Calculated properties

r²SCAN gives the point defect H_i in Pt-In-Ga compound Pt3InGa5 (Imm2, No. 44) a binding energy for single-H insertion of -0.72 eV, a relaxation volume of one H interstitial of 2.9 Å^3 and a change in total magnetic moment of the cell on adding one H atom of 0.00 Bohr magnetons.
PBEsol predicts that the point defect H_i in potassium iron cobalt arsenide K3Fe2Co10As36 (P-3, No. 147) has a binding energy for single-H insertion of -0.83 eV, a relaxation volume of one H interstitial of 4.5 Å^3 and a change in total magnetic moment of the cell on adding one H atom of 0.00 Bohr magnetons.
PBEsol gives interstitial H in PtAlSi (F-43m) a binding energy for single-H insertion of -0.79 eV, a relaxation volume of one H interstitial of 3.2 Å^3 and a change in total magnetic moment of the cell on adding one H atom of 0.00 Bohr magnetons.
r²SCAN predicts that the point defect H_i in titanium cobalt arsenide TiCoAs (P-62m, No. 189) has a binding energy for single-H insertion of -0.65 eV, a relaxation volume of one H interstitial of 2.8 Å^3 and a change in total magnetic moment of the cell on adding one H atom of 0.46 Bohr magnetons.
r²SCAN predicts that the point defect H_i in Zr-Ti-Al compound Zr2Ti19Al39 (Pmm2, No. 25) has a binding energy for single-H insertion of 0.97 eV, a relaxation volume of one H interstitial of 0.3 Å^3 and a change in total magnetic moment of the cell on adding one H atom of 0.26 Bohr magnetons.
r²SCAN predicts that the point defect H_i in scandium zirconium vanadium nitride ScZr2V3N3 (P4/mmm, No. 123) has a binding energy for single-H insertion of 0.34 eV, a relaxation volume of one H interstitial of 0.4 Å^3 and a change in total magnetic moment of the cell on adding one H atom of -1.34 Bohr magnetons.
r²SCAN predicts that interstitial H in LiInTe2 (Pna21) has a binding energy for single-H insertion of -1.68 eV, a relaxation volume of one H interstitial of 14.1 Å^3 and a change in total magnetic moment of the cell on adding one H atom of 1 Bohr magnetons.
r²SCAN gives the point defect H_i in tungsten monoboride (WB) (Pnma, No. 62) (remark: in a cell of 16 atoms) a binding energy for single-H insertion of -1.68 eV and a relaxation volume of one H interstitial of 2.4 Å^3.
r²SCAN predicts that the point defect H_i in Zr-Zn-Ga compound Zr2ZnGa5 (I-4m2, No. 119) has a binding energy for single-H insertion of -0.38 eV, a relaxation volume of one H interstitial of 2.6 Å^3 and a change in total magnetic moment of the cell on adding one H atom of 0.00 Bohr magnetons.
LDA gives the point defect H_i in MAB phase AlMo2B2 a binding energy for single-H insertion of 0.00 eV, a relaxation volume of one H interstitial of 2.5 Å^3 and a change in total magnetic moment of the cell on adding one H atom of 0.00 Bohr magnetons.
r²SCAN predicts that the point defect H_i in W4SiB4 (Immm, No. 71) (remark: in a cell of 36 atoms) has a binding energy for single-H insertion of -1.21 eV and a relaxation volume of one H interstitial of 3.8 Å^3.
r²SCAN predicts that the point defect H_i in Al4BeB2O10 (P-1, No. 2) has a binding energy for single-H insertion of -3.94 eV, a relaxation volume of one H interstitial of 3.3 Å^3 and a change in total magnetic moment of the cell on adding one H atom of 1 Bohr magnetons.